{"formula": "GaAlNAs", "sg": "P2221", "xc": "r2SCAN meta-GGA", "density of states within about 0.4 eV of the Fermi level [states/eV per atom]": 0.144}
{"formula": "ReS4Se4W3", "sg": "Pmm2", "case": "neutral Se-on-W antisite (Se_W) (site 1 of 3), 24-atom simulation cell", "xc": "TM", "density of states within about 0.4 eV of the Fermi level [states/eV per atom]": 0.411, "net spin moment of the cell [μB]": 0.046, "largest spin moment on one atom [μB]": 0.024}
{"formula": "Cu5La4Y", "sg": "P4/mmm", "case": "K-on-La substitution (K_La) (14-fold site), 12.5% K-doped", "xc": "r2SCAN+rVV10", "density of states within about 0.4 eV of the Fermi level [states/eV per atom]": 0.831}
{"formula": "Au3Ga4Sr2Zn", "sg": "P-4m2", "case": "neutral vacancy on the Sr sublattice (V_Sr), 40-atom simulation cell", "xc": "HSE06 hybrid DFT", "density of states within about 0.4 eV of the Fermi level [states/eV per atom]": 0.400}